First-principles data

* (201̄) LuIn₇Se₂₀ surface (space group Cm): r2SCAN+rVV10 surface energy 0.18 J m⁻²
* In3AsO7 (space group C2221), (110) surface: r²SCAN surface energy 1.30 J m⁻²
* (010) CuBSeS surface (space group Cc): r²SCAN surface energy 0.27 J m⁻²
* (011̄8) Li₂CuIn₂ surface (space group R3̄m): r²SCAN surface energy 0.61 J m⁻²
* (110) Y₂In surface (space group Pnma): r²SCAN surface energy 1.14 J m⁻²
* (013) SmCu₆In₆ surface (space group Immm): r²SCAN surface energy 1.08 J m⁻²
* (011) TiW₂O₈ surface (space group P2/c): r²SCAN surface energy 0.34 J m⁻²
* (110) K₂Zn₃O₄ surface (space group C2/c): r²SCAN surface energy 0.49 J m⁻²
* Zr3TiGe4O12 (space group Pm), (100) surface: r²SCAN (remark: may be polar) surface energy 1.25 J m⁻²
* CaGa2H2 (space group P-3m1), (01-13) surface: r²SCAN surface energy 0.81 J m⁻²
* (103) Ho₅AsS₄ surface (space group Immm): r²SCAN surface energy 0.91 J m⁻²
* CaNi3Al2 (space group P6/mmm), (20-21) surface, no spin: r²SCAN surface energy 1.65 J m⁻²
* (201) YAg₁₆In₁₅Se₁₆S₁₆ surface (space group C2): r²SCAN surface energy 0.40 J m⁻²
* (303̄1) ZrNbNi₆ surface (space group P6̄m2), no spin: r²SCAN surface energy 2.44 J m⁻²
* (202̄1) ThIr₃Si₂ surface (space group P6/mmm): r2SCAN+rVV10 surface energy 1.97 J m⁻²
* (310) K₃SbTe₃ surface (space group P2₁3): r2SCAN+rVV10 surface energy 0.31 J m⁻²